Calculated properties

ordered Ga0.75Al0.25P in I-42m, Li substitutional on Ga by the study of a defect (r2SCAN, against HSE06's band edges, with one trapped carrier's self-interaction removed) -> mid-gap defect formation energy in the most favourable chemical-potential limit 1.54 eV
MnPtSb in F-43m, double counting: fixed, kelvin: 600 by r2SCAN+DMFT at 600 K with a fixed double counting, paramagnetic -> paramagnetic DMFT band gap 0.0 eV, DMFT long-time local moment along one axis in the paramagnetic state, maximum over sites 3.98 Bohr magnetons, highest DMFT-calculated instantaneous local moment along the quantization axis 4.08 Bohr magnetons